r2SCAN+rVV10 predicts that a freestanding Hf0.5Zr0.5O2 membrane with (001) faces and 6 cation layers, derived from the antipolar orthorhombic Pbca polymorph (indexed on a 10.0 × 5.2 × 5.1 Å cell, Hf and Zr in alternate planes, bare, doped with 1 La for Hf and 1 interstitial H per 53 Å² cell, dopants in the middle layers) (remark: not checked against measurements) has a mean effective co-ordination number of lanthanum of 7.4, an average length of the bonds formed by lanthanum of 2.422 angstrom, a mean Bader charge q_B of lanthanum of 2.17 e, a shortest interatomic distance between La and H of 4.31 angstrom and a bond-vector change averaged over bonds far from the dopants of 0.13 angstrom.